{"compound": "rhombohedral GeTiO₃", "space_group": "R3̄", "method": "LDA", "calculated E_gap [eV]": 1.11}
{"compound": "Sc2O", "space_group": "P-3m1", "method": "LDA", "electronic DOS in a window of about ±0.2 eV centered on the Fermi energy [states/eV per atom]": 0.952, "average vF [10⁵ m/s]": 2.365}
{"compound": "cubic ordered NiSn₁.₂₅Ge₀.₇₅", "space_group": "P4̄3m", "method": "AM05", "atomic volume [A^3/atom]": 18.1}
{"compound": "tetragonal ordered Cs₁.₅Rb₀.₅S", "space_group": "P4̄m2", "system": "pressurized to 1.5 GPa", "method": "r2SCAN", "atomic volume [A^3/atom]": 40.5}
{"compound": "monoclinic ordered ZnS₀.₆Te₀.₄", "space_group": "C2", "system": "uniaxial [010] strain of +3%", "method": "PBEsol", "calculated E_gap [eV]": 1.39}
{"compound": "monoclinic Zn₄AsPN₆", "space_group": "Cm", "system": "ε_biax = +2% in the (010) plane, all other strains zero", "method": "HSE06+BSE", "refractive index n at 589 nm with electron-hole interaction": 2.437}
{"compound": "layered LiMoO2", "space_group": "R-3m", "method": "LDA", "remark": "without LO-TO splitting", "maximum zone-center phonon frequency (no LO-TO splitting) [1/cm]": 668}
{"compound": "tetragonal InMgCa", "space_group": "P4/nmm", "system": "pressurized to 2 GPa", "method": "r2SCAN", "lowest optical phonon frequency at Γ (imaginary shown as negative) [1/cm]": 76.62}
{"compound": "tetragonal Ba₄SbBiO", "space_group": "I4mm", "method": "TASK", "electron effective mass [m0]": 0.29}
{"compound": "NiCu2Zn3", "space_group": "P4/mmm", "method": "PBEsol", "ΔHf [eV/atom]": -0.15}
{"compound": "monoclinic InTlCl₂F₄", "space_group": "C2/m", "method": "r²SCAN+D3(BJ)-ATM", "remark": "doubtful", "harmonic average of the effective mass of holes over crystal directions [m0]": 1.353}
{"compound": "chalcopyrite ZGP", "system": "ε_biax = -1.5% in the (001) plane, all other strains zero", "method": "r2SCAN", "average nearest-neighbor distance [Å]": 2.319, "minimum first-shell coordination distance d_min of Zn [Å]": 2.332, "maximum distance from Zn to its first-shell neighbors [Å]": 2.332}
{"compound": "Ni5GeSn", "space_group": "P4/mmm", "method": "HSE06", "electronic DOS in a window of about ±0.2 eV centered on the Fermi energy [states/eV per atom]": 0.222}
{"compound": "hexagonal SnMo₄GeC₂", "space_group": "P6̄m2", "system": "in the unit cell of Mo₄AlGeC₂", "method": "LDA", "electronic DOS in a window of about ±0.2 eV centered on the Fermi energy [states/eV per atom]": 0.551}
{"compound": "2H-tungsten disulphide", "space_group": "P6₃/mmc", "system": "(0001) plane strained biaxially by +2%", "method": "r²SCAN+D3(BJ)", "strain energy per atom [meV/atom]": 13.31, "avg. in-plane stress (+ = tension) [GPa]": 5.844}
{"compound": "MgHg3S4", "space_group": "P3m1", "method": "LDA", "Hill shear modulus [GPa]": 16.21, "Young's modulus E in the Hill approximation [GPa]": 44.89, "c11 [GPa]": 88.58, "c12 [GPa]": 57.95, "c13 [GPa]": 48.70, "c33 [GPa]": 97.42}
{"compound": "orthorhombic W₂B₃", "space_group": "Imm2", "method": "MS2", "ΔHf [eV/atom]": -0.21}
{"compound": "rhombohedral Ni₄CaO₈", "space_group": "R3̄m", "system": "uniaxial [0001] strain of -0.5%", "method": "PET-OMat-S (machine-learned potential)", "lowest optical phonon frequency at Γ (imaginary shown as negative) [1/cm]": 122.7}
{"compound": "tetragonal Sc₂SiO₂", "space_group": "I4/mmm", "method": "optB86b-vdW", "calculated E_gap [eV]": 0.00}
{"compound": "open-framework silicon (Si24)", "system": "uniaxial [010] strain of -0.8%", "method": "LDA", "lowest optical phonon frequency at Γ (imaginary shown as negative) [1/cm]": 53.61}
{"compound": "Ni3AuIn4", "space_group": "Im-3m", "method": "HSE12", "calculated E_gap [eV]": 0.00}
{"compound": "PbSn3Se2S2", "space_group": "Cmmm", "method": "PBEsol", "Hill shear modulus [GPa]": 32.06, "Young's modulus E in the Hill approximation [GPa]": 81.17, "maximum phonon frequency at Γ (simulation cell) [1/cm]": 204.6, "VRH Poisson's ratio": 0.266, "longitudinal wave speed cL in a polycrystal [km s⁻¹]": 3.968, "isotropic aggregate VS [km s⁻¹]": 2.240}
{"compound": "trigonal Mg₂BaN₂", "space_group": "P3̄m1", "system": "pressurized to 6 GPa", "method": "r2SCAN", "lowest optical phonon frequency at Γ (imaginary shown as negative) [1/cm]": 86.65, "Tr(κL)/3 at 300 K [W/(m K)]": 9.120, "in-plane (⊥ c) lattice thermal conductivity at 300 K [W/(m K)]": 10.81, "c-axis phonon thermal conductivity κph at T = 300 K [W/(m K)]": 5.746, "κl,avg (300 K, no isotope scattering) [W/(m K)]": 9.306}
{"compound": "trigonal NaRbTeBr₆", "space_group": "P312", "method": "PET-MAD-S 1.6 (machine-learned potential)", "c44 [GPa]": 5.14, "VRH Poisson's ratio": 0.346, "longitudinal wave speed cL in a polycrystal [km s⁻¹]": 2.008, "isotropic aggregate VS [km s⁻¹]": 0.974, "Debye temperature derived from elastic moduli [K]": 95.90}